DFT results

[rev-vdW-DF2] KO4Cl (F-43m): theoretical band gap = 4.60 eV [observed: KO4Cl (Pnma): band gap = 6.0 eV (approximate value)]
[DFT (PBEsol)] ferroelectric lithium metaniobate (R3c), -1% uniaxial strain along [11-20]: theoretical band gap = 3.46 eV [observed: LiNbO3 (R3c): optical gap = 3.9 eV (single crystal, 298 K, approximate, absorption edge near 320 nm, undoped, unreduced)]
[r2SCAN meta-GGA] BaCaMn2Bi4 (P4mm), +2% biaxial strain in the (100) plane (remark: not the ground state): theoretical band gap = 0.00 eV
[r2SCAN meta-GGA] MgAu2P (Pnma), on the lattice of MgNi2P: theoretical band gap = 0.00 eV
[GFN1-xTB (tight binding)] B2NP (P3m1), -0.5% uniaxial strain along [1-100]: theoretical band gap = 1.17 eV
[HSE06@PBE] ordered ZnS0.5Se0.5 (P-4m2), +3% biaxial strain in the (001) plane, other dimensions held: theoretical band gap = 2.24 eV
[DFT (PBE)] AgNiCu2Al4 (Pmmm), +4.5% biaxial strain in the (001) plane: theoretical band gap = 0.00 eV
[HSE06 hybrid DFT] orthorhombic tridymite (SiO2) (C2221), +1.6% uniaxial strain along [100], other dimensions held: theoretical band gap = 7.28 eV [observed: unstrained SiO2 (amorphous, fused silica): band gap = 9.0 eV (298 K)]